Calculated properties

compound & space group & case & method & remark & specific surface energy [J/m2] \\
\hline
RbYSeS(10-14) & R3m & - & r2SCAN+rVV10 & - & 0.48 \\
ordered Hf$_2$IrPdSnSb$_{0.5}$As$_{0.5}$(20-1) & C2 & - & r2SCAN & may be polar & 1.86 \\
Tl$_2$TiO$_3$(102) & Pnma & - & r2SCAN & - & 0.28 \\
Mg$_2$TiO$_4$(001) & P4$_1$22 & - & r2SCAN & may be polar & 1.98 \\
ZrGaGe$_2$(021) & Cmcm & - & r2SCAN & - & 1.08 \\
Be$_2$B$_2$PN$_5$(101) & C2 & - & r2SCAN & - & 2.42 \\
CuHgSeBr(010) & Pmma & - & r2SCAN+rVV10 & - & 0.33 \\
Co5Ge & C2/m & (001) surface & r2SCAN & - & 1.02 \\
BiAl(BO3)2 & R-3 & (10-14) surface & r2SCAN & - & 0.63 \\
Be$_8$PbGe$_7$P$_{16}$(101) & P-4 & - & r2SCAN & may be polar & 1.11 \\
KYZnTe3 & Cmcm & (130) surface & r2SCAN+rVV10 & - & 0.40 \\
HgAl$_4$O$_7$(110) & C2/c & - & r2SCAN & - & 1.25 \\
Na$_4$CaWN$_4$(110) & Cm & - & r2SCAN & - & 0.63 \\
Hf$_2$ZrO$_6$(100) & P4$_2$/mnm & - & r2SCAN & - & 1.43 \\
Mg$_2$CuIn$_8$(100) & P4/mmm & - & r2SCAN & - & 0.54 \\
Ni3CoTe8 & Pmma & (101) surface, no spin & r2SCAN & - & 0.41 \\
Pd$_4$TlSb$_{12}$(100) & Im-3 & - & r2SCAN & - & 0.45 \\
TlAgCd$_2$Se$_4$(110) & I-42m & - & r2SCAN & - & 0.32 \\
Hf8N & Pnnm & (110) surface & r2SCAN & - & 2.30 \\
PdHf7O16 & Cc & (11-2) surface & r2SCAN & may be polar & 1.67 \\
LiRh4In5 & C2/m & (100) surface & r2SCAN+rVV10 & - & 1.25 \\
BaGe & P21/c & (101) surface & r2SCAN & - & 0.49 \\
YAlGeO5 & Pbam & (130) surface & r2SCAN & - & 1.57 \\
Na$_2$CuAl$_3$Si$_3$(001) & Imm2 & - & r2SCAN & - & 0.26 \\
LaYS$_3$(110) & Ibca & - & r2SCAN & - & 0.66 \\
MgMoO$_3$(111) & P-1 & - & r2SCAN & - & 1.31 \\
RhIrCu$_2$(104) & P4/nmm & - & r2SCAN & - & 2.04 \\
RuCuAl$_2$(001) & P4/mmm & - & r2SCAN & - & 1.74 \\
Mn$_2$Co$_8$Ru$_{10}$B(0001) & R-3m & - & r2SCAN & - & 2.37 \\
BaPbCo$_2$Fe$_2$F$_{12}$(22-1) & Cc & - & r2SCAN & - & 0.45 \\
HfTaN$_3$(101) & Pnma & - & r2SCAN & - & 0.85 \\
Ir$_3$Sn$_7$(321) & Im-3m & - & LDA & - & 1.05 \\